[r²SCAN] Rb3SbF6 [R3]: mean electronic dielectric constant ε∞ = 2.222, static refractive index n(0) averaged over directions = 1.491, double refraction (ne − no) = -0.024
[r²SCAN] HfSe2 [P2_1/c] (remark: doubtful): mean electronic dielectric constant ε∞ = 11.48, static refractive index n(0) averaged over directions = 3.389 [lab value: HfSe2 (CdI2 type, P-3m1): electronic permittivity 8.05 (in the basal plane, 298 K, infrared reflectance); HfSe2 (P-3m1): refractive index 2.84 (at 589 nm, only one index listed)]